tetragonal MnFeAl2 in No. 123 was studied in PET-OMat-S (machine-learned potential), where its average volume per atom equals 12.3 A^3/atom.
Within Stillinger-Weber (force field), trigonal Cd2HgS2Se in No. 156 (-0.8% biaxial strain in the (0001) plane) is found to have an average volume per atom of 25.6 A^3/atom.